| Compound | Symmetry | Theory | Result |
|---|---|---|---|
| Cs2Mg(SCN)4·2H2O | C2/c | r2SCAN+rVV10 | principal component of the electric field gradient at the cesium site 3.83 ×10²¹ V/m²; EFG asymmetry (Cs) 0.58; magnitude of the Cs quadrupole coupling constant 0.318 MHz; Cs NQR frequency ν_NQR (highest line) 0.066 MHz; principal component of the electric field gradient at the magnesium site -0.89 ×10²¹ V/m²; EFG asymmetry (Mg) 0.63 |
| KBiP2S7 | P21/c | r2SCAN+rVV10 | principal component of the electric field gradient at the potassium site 0.52 ×10²¹ V/m²; EFG asymmetry (K) 0.24; magnitude of the K quadrupole coupling constant 0.757 MHz; K NQR frequency ν_NQR (highest line) 0.382 MHz; principal component of the electric field gradient at the bismuth site -10.4 ×10²¹ V/m²; EFG asymmetry (Bi) 0.63 |
| KIn2CrCl6 | P2_1/c | r2SCAN+U+rVV10 | principal component of the electric field gradient at the potassium site 1.26 ×10²¹ V/m²; EFG asymmetry (K) 0.67; magnitude of the K quadrupole coupling constant 1.84 MHz; K NQR frequency ν_NQR (highest line) 0.989 MHz; principal component of the electric field gradient at the indium site 1.64 ×10²¹ V/m²; EFG asymmetry (In) 0.88 |
| Sr2(CN2)ICl | Cm | r²SCAN | principal component of the electric field gradient at the chlorine site -2.90 ×10²¹ V/m²; EFG asymmetry (Cl) 0.73; magnitude of the Cl quadrupole coupling constant 5.73 MHz; Cl NQR frequency ν_NQR (highest line) 3.11 MHz |
| AuBi2As | R-3m | r2SCAN+rVV10 | principal component of the electric field gradient at the bismuth site -2.81 ×10²¹ V/m²; EFG asymmetry (Bi) 0.00; magnitude of the Bi quadrupole coupling constant 28.7 MHz; Bi NQR frequency ν_NQR (highest line) 4.78 MHz; principal component of the electric field gradient at the arsenic site 0.55 ×10²¹ V/m²; EFG asymmetry (As) 0.00 |
| Rh3PdB2 | Pm | r²SCAN | principal component of the electric field gradient at the palladium site -4.15 ×10²¹ V/m²; EFG asymmetry (Pd) 0.49; magnitude of the Pd quadrupole coupling constant 66.2 MHz; Pd NQR frequency ν_NQR (highest line) 19.0 MHz |
| BaCa2IrO5 | Immm | r²SCAN | principal component of the electric field gradient at the barium site 10.7 ×10²¹ V/m²; EFG asymmetry (Ba) 0.04; magnitude of the Ba quadrupole coupling constant 61.0 MHz; Ba NQR frequency ν_NQR (highest line) 30.5 MHz; principal component of the electric field gradient at the calcium site 1.27 ×10²¹ V/m²; EFG asymmetry (Ca) 0.45 |
| Ba3CaTiWO9 | P6_3mc | r²SCAN | principal component of the electric field gradient at the calcium site -1.03 ×10²¹ V/m²; EFG asymmetry (Ca) 0.00; magnitude of the Ca quadrupole coupling constant 1.01 MHz; Ca NQR frequency ν_NQR (highest line) 0.217 MHz; principal component of the electric field gradient at the titanium site 3.40 ×10²¹ V/m²; EFG asymmetry (Ti) 0.00 |
| PaRuZn2 | P2_1/m | r²SCAN | principal component of the electric field gradient at the ruthenium site 26.7 ×10²¹ V/m²; EFG asymmetry (Ru) 0.22; magnitude of the Ru quadrupole coupling constant 297 MHz; Ru NQR frequency ν_NQR (highest line) 88.2 MHz; principal component of the electric field gradient at the zinc site 2.44 ×10²¹ V/m²; EFG asymmetry (Zn) 0.71 |
| RbCr2RhO8 | C2/m | r²SCAN | principal component of the electric field gradient at the rubidium site -5.42 ×10²¹ V/m²; EFG asymmetry (Rb) 0.23; magnitude of the Rb quadrupole coupling constant 17.5 MHz; Rb NQR frequency ν_NQR (highest line) 8.82 MHz; principal component of the electric field gradient at the chromium site 1.67 ×10²¹ V/m²; EFG asymmetry (Cr) 0.43 |
| Ba3Ni2Al2 | Pbcm | r²SCAN | principal component of the electric field gradient at the nickel site -3.54 ×10²¹ V/m²; EFG asymmetry (Ni) 0.99; magnitude of the Ni quadrupole coupling constant 13.9 MHz; Ni NQR frequency ν_NQR (highest line) 7.98 MHz |
| Sr2AuIn7 | P-4m2 | r²SCAN | principal component of the electric field gradient at the strontium site 1.47 ×10²¹ V/m²; EFG asymmetry (Sr) 0.89; magnitude of the Sr quadrupole coupling constant 10.8 MHz; Sr NQR frequency ν_NQR (highest line) 1.68 MHz |
| YNi3AlB | P6/mmm | r²SCAN | principal component of the electric field gradient at the nickel site 1.00 ×10²¹ V/m²; EFG asymmetry (Ni) 0.97; magnitude of the Ni quadrupole coupling constant 3.90 MHz; Ni NQR frequency ν_NQR (highest line) 2.24 MHz; principal component of the electric field gradient at the aluminum site -2.25 ×10²¹ V/m²; EFG asymmetry (Al) 0.00 |
| HfNb2Co9 | R-3m | r²SCAN | principal component of the electric field gradient at the hafnium site 18.7 ×10²¹ V/m²; EFG asymmetry (Hf) 0.00; magnitude of the Hf quadrupole coupling constant 1527 MHz; Hf NQR frequency ν_NQR (highest line) 327 MHz; principal component of the electric field gradient at the niobium site 5.46 ×10²¹ V/m²; EFG asymmetry (Nb) 0.00 |
| SrScHfPt2 | I-4m2 | r²SCAN | principal component of the electric field gradient at the strontium site 4.75 ×10²¹ V/m²; EFG asymmetry (Sr) 0.00; magnitude of the Sr quadrupole coupling constant 35.0 MHz; Sr NQR frequency ν_NQR (highest line) 5.84 MHz; principal component of the electric field gradient at the scandium site 3.86 ×10²¹ V/m²; EFG asymmetry (Sc) 0.00 |
| double perovskite barium ytterbium niobate | - | r²SCAN | principal component of the electric field gradient at the barium site -0.178 ×10²¹ V/m²; EFG asymmetry (Ba) 0.00; magnitude of the Ba quadrupole coupling constant 1.02 MHz; Ba NQR frequency ν_NQR (highest line) 0.509 MHz; principal component of the electric field gradient at the niobium site -0.29 ×10²¹ V/m²; EFG asymmetry (Nb) 0.00 |